Simulation summary

Crystal  Space group  Theory  Result
Bi3Ba5O  I4/mcm  r2SCAN+rVV10  one-dimensional rms displacement of Ba atoms at 0 K 0.044 angstrom; one-dimensional rms displacement of Bi atoms at 0 K 0.038 angstrom; one-dimensional rms displacement of O atoms at 0 K 0.065 angstrom
GaAsO4 (gallium arsenate)  C2221  r²SCAN  one-dimensional rms displacement of Ga atoms at 0 K 0.042 angstrom; one-dimensional rms displacement of As atoms at 0 K 0.039 angstrom; one-dimensional rms displacement of O atoms at 0 K 0.064 angstrom